DFT results

| Crystal | Symmetry | Case | Theory | Result |
|---|---|---|---|---|
| LuSeO3Cl | Pnma | - | HSE06 hybrid DFT | calculated band gap 6.14 eV |
| AuAgSb(110) surface | F-43m, no. 216 | 13.6 Å film | PET-MAD-S 1.6 (machine-learned potential) | surface energy 0.49 J/m² |
| Ta2CoAl3 | R-3m, no. 166 | neutral V_Ta, 24-atom cell, from the pure elements | r2SCAN meta-GGA | defect formation energy 3.75 eV |
| YCuSTe(010) surface | P2_1/c, no. 14 | 11.0 Å film | r2SCAN meta-GGA | ionization potential 5.29 eV |